Simulation summary

With r²SCAN, we obtain for Ag2Ti8N9 in P-3m1, no. 164 a shear modulus of 89 GPa and a tensile modulus of 236 GPa. Calculations on Mn5FeCr6N12 in P4/mmm, no. 123 with r²SCAN yield a shear modulus of 154 GPa and a tensile modulus of 383 GPa. Calculations on TaW2Mo2 in I4/mmm, no. 139 with r²SCAN yield a shear modulus of 136 GPa and a tensile modulus of 352 GPa. Calculations on Nb4Re in I4/m, no. 87 with r²SCAN yield a shear modulus of 64 GPa and a tensile modulus of 174 GPa. Calculations on Mn4Sn3 in Pnma, no. 62 with r²SCAN yield a shear modulus of 47 GPa and a tensile modulus of 112 GPa. Calculations on Y6MoSb2 in P-62m, no. 189 with r²SCAN yield a shear modulus of 38 GPa and a tensile modulus of 94 GPa. Calculations on BiVWO7 in P21 with r2SCAN+rVV10 yield a shear modulus of 51 GPa and a tensile modulus of 119 GPa. Calculations on Tb2Ni2Zn in Immm, no. 71 with r²SCAN yield a shear modulus of 33 GPa and a tensile modulus of 90 GPa. With r2SCAN+rVV10, we obtain for Hg2SnSe4 in I-4, no. 82 a shear modulus of 16 GPa and a tensile modulus of 41 GPa. With r²SCAN, we obtain for La2GeTe in R-3m, no. 166 a shear modulus of 33 GPa and a tensile modulus of 83 GPa. Calculations on TiWBi in P4/nmm, no. 129 with r²SCAN yield a shear modulus of 22 GPa and a tensile modulus of 59 GPa. With r²SCAN, we obtain for Fe2VAl in P4/mmm, no. 123 a shear modulus of 164 GPa and a tensile modulus of 401 GPa. Calculations on Sr3In4Ga2As6 in C2/m, no. 12 with r²SCAN yield a shear modulus of 34 GPa and a tensile modulus of 84 GPa. Calculations on TiSi2N4 in P63/mmc, no. 194 with r²SCAN yield a shear modulus of 73 GPa and a tensile modulus of 177 GPa. Calculations on Hf5Ir2Cu3AlSn4 in Imm2, no. 44 with r²SCAN yield a shear modulus of 72 GPa and a tensile modulus of 184 GPa. With r2SCAN+rVV10, we obtain for Be3WN4 in P-43m, no. 215 a shear modulus of 119 GPa and a tensile modulus of 298 GPa. Calculations on MgHg2ZnSe4 in I-4, no. 82 with r2SCAN+rVV10 yield a shear modulus of 17 GPa and a tensile modulus of 46 GPa. With r²SCAN, we obtain for Ti5C4N in C2/m, no. 12 a shear modulus of 210 GPa and a tensile modulus of 500 GPa. Calculations on ScTa2N3 in P63/mmc, no. 194 with r²SCAN yield a shear modulus of 224 GPa and a tensile modulus of 544 GPa. Calculations on GdAuO3 in Pbcm with r²SCAN yield a shear modulus of 56 GPa and a tensile modulus of 146 GPa. Calculations on BaY2Hf4Se12 in C2/m, no. 12 with r²SCAN yield a shear modulus of 17 GPa and a tensile modulus of 42 GPa. Calculations on RuPt in P4/nmm, no. 129 with r²SCAN yield a shear modulus of 146 GPa and a tensile modulus of 377 GPa. Calculations on ScHf3TiMoN6 in C2, no. 5 with r²SCAN yield a shear modulus of 144 GPa and a tensile modulus of 365 GPa. Calculations on Pb2WMoO8 in I-4, no. 82 with r2SCAN+rVV10 yield a shear modulus of 28 GPa and a tensile modulus of 75 GPa.